DFT results

When the (110) surface of Ni2CuAl (Pmmm) (4.1 Å film) is calculated with HSE12s (remark: doubtful: it includes the strain energy of another functional's geometry), the E<sub>surf</sub> is 1.68 J/m2.

We ran DFT (PBEsol) on the (11-20) surface of La2RuAlO6 (R-3) (11.1 Å film) and found that its WF is 4.28 eV.